| Formula | Symmetry | Method | Result |
|---|---|---|---|
| RaLaCrTiO6 | F-43m, No. 216 | r²SCAN+U | nearest-neighbour bond length d(Ti–O) 1.97 Å; nearest-neighbour bond length d(Cr–O) 2.00 Å; nearest-neighbour bond length d(La–O) 2.81 Å; nearest-neighbour bond length d(Ra–O) 2.81 Å |
| ZnNb2Se4 | C2/m, No. 12 | r2SCAN | Im ε_inter at ħω = 3 eV 15; Im ε_inter at ħω = 5 eV 13 |
| RbTlAl2Cl8 | R-3, No. 148 | r²SCAN+rVV10 | electron occupation of the 3p subshell per chlorine atom 5.5; VBM-referenced center of mass of the occupied Cl 3p partial DOS -1.55 eV |
| BaLuCuSe2S | Cmcm | r²SCAN shifted to the HSE06 gap | calculated onset–gap separation (E_onset − E_gap) 0.77 eV; absorption threshold for vertical transitions at α = 10 μm⁻¹ 3.75 eV; α_dir(589 nm) 0.00 per μm; ideal PCE at 0.5 μm absorber thickness (direct transitions only) 7.4 % |
| LaCuAu2 | C2/c | r2SCAN | intraband plasma frequency 3.53 eV; Fermi-surface rms average of v_F 4.13 ×10⁵ m/s; figure of merit ρ_0λ 17.9 ×10⁻¹⁶ Ω m²; smallest intraband plasma frequency 3.04 eV; plasma frequency along the direction where it is highest 4.12 eV; electrical resistivity times electron mean free path (ρ·λ) for transport along the best axis 13.7 ×10⁻¹⁶ Ω m² |
| Pd4CuInP | P4/mmm | r2SCAN | colour parameter L* 81; CIELAB a* -5; b* value 4; CIELAB chroma 6 |
| Y6Pd5Cu | Cmmm, No. 65 | r2SCAN | ε_1 at 633 nm -5.8; imaginary permittivity ε″ at 633 nm 9.4 |
| La6RuRhPt2 | R3 | r2SCAN | unscreened Drude plasma frequency ħω_p 2.26 eV; lowest volume plasmon energy E_p 10.62 eV; plasmonic quality factor −ε_1/ε_2 at 633 nm 0.00; solar absorptance of an opaque sample 46 %; luminous transmittance T_lum for a 10 nm thin film 28 %; energy width ΔE of the hyperbolic window 0.00 eV |
| ThNi4Cd | F-43m, No. 216 | r2SCAN | colour parameter L* 77; CIELAB a* 1; b* value 5; CIELAB chroma 5 |
| K3Ag2CrF9 | P-3m1 | r²SCAN+U | calculated band gap of the insulating spin channel 3.30 eV |
| CsPb2GaCl8 | P-1, No. 2 | r²SCAN+rVV10 | mean Bader effective charge Q_B of Cs 0.89 e; mean Bader effective charge Q_B of Pb 1.34 e; mean Bader effective charge Q_B of Ga 1.69 e; mean Bader effective charge Q_B of Cl -0.66 e |
| BiGa2CrO6 | C2/c, No. 15 | r²SCAN+U | net magnetic moment μ 0.0 μ_B/atom |